crystal & functional & remark & substitutional Y energy relative to the most stable Y site there [eV] & energy of the Y–vacancy complex on Ru sites above the most stable Y configuration there [eV] \\
\hline
Y migration along the hcp Ru (10-11)[1-210] symmetric tilt GB & RPBE & the same calculation in r2SCAN missed its lab check & 0.00 & 0.95 \\